First-principles data

r²SCAN with HSE06 band edges run on BeHgS₂ (#33), Al substituting for Be finished: (0/+1) thermodynamic transition level above the valence band edge = 2.56 eV, (0/+1) thermodynamic transition level below the conduction band edge = 0.02 eV